We ran r2SCAN+rVV10 on the etch step (*O)2SiCl2 + HCl(g) + H2O(g) → (*O)SiCl3 + *OH + H2O(g) (HCl breaking the Si-O back bond, with H2O as the proton's relay; once the site has reacted with 1 HCl) on α-cristobalite SiO2(101) with 4.9 single silanols per nm² (1.63 nm² cell) and found that its length of the newly formed Si–Cl bond in the product is 2.01 Å and its length of the newly formed O–H bond in the product is 0.96 Å.